Simulation summary

## Rb2Al2Sb2O7 [#164]
DFT-r2SCAN results
optical dielectric constant: 3.00
ionic dielectric constant ε_ion: 3.60
refractive index n: 1.73
refractive index anisotropy (Δn): 0.097
below-gap reflectance: 0.072
electronic polarizability αe: 22.4 Å³ per formula unit

## SrCa2Te3 [#71]
r²SCAN and r²SCAN+rVV10 results
static dielectric constant ε0: 11.1